Calculated properties

r2SCAN on r2SCAN+rVV10 geometries predicts that a surface Mg atom (bonded to 5 O, and to O of the adsorbate; 0.1 Å above the adsorbate-free surface's top heavy atom; one of 4 alike) beside intact adsorbed Ti(OiPr)4 on bare MgO(100) (coverage 0.57 per nm²) has a Q_Bader of Mg (ground state) of 1.68 e, a final-state Bader charge of Mg, including the core-hole charge of 2.29 e and a spread of the Mg 2p3/2 initial-state shifts across like atoms (highest minus lowest) of 0.08 eV.